Simulation summary

A phosphorus interstitial defect in 4H-carborundum (4H structure, charge state +3, defect density 1e20 cm^-3, orientationally averaged, electron-phonon scattering not included) was studied in r2SCAN + T-matrix and Boltzmann transport (remark: this method missed its lab check on dopants that give free carriers; the defect's scattering is probably a little low), where its phonon thermal conductivity at 200 K equals 463 W/(m·K), its phonon thermal conductivity at 400 K equals 170 W/(m·K) and its phonon thermal conductivity at 600 K equals 109 W/(m·K).